Task: estimate the transition-state theory on r2SCAN+rVV10 (no better than guessing on published processes) result for the initial uptake of bis(cyclopentadienyl)cobalt after the inhibitor butanethiol (100 Pa; a full layer wherever it stays) on adsorbate-free Cu(111) against model SiOCH (methylated a-SiO₂, 2.8 Si-bound CH₃ and 1.4 OH per square nanometre) (partial pressure of the precursor: 10 Pa) (remark: this method missed its lab check on sticking probabilities; first steps on ideal surfaces, not a film's selectivity; one patch of a glass that a learned potential made; the slab may have a lower form; this approach missed its lab check on selectivity; uptake on Cu(111) is rough).
Answer: log10 of the Cu(111)/SiOCH uptake rate ratio at 150 °C -30.2 and log10 of the Cu(111)/SiOCH uptake rate ratio at 250 °C -24.4